Simulation summary

PdCu2Al3 in P4/mmm by DFT-HSE06 → calculated bandgap 0.00 eV
ordered Ga₀.₈Al₀.₂As₀.₄Sb₀.₆ in Cm, No. 8 by DFT-HSE06 → calculated bandgap 1.03 eV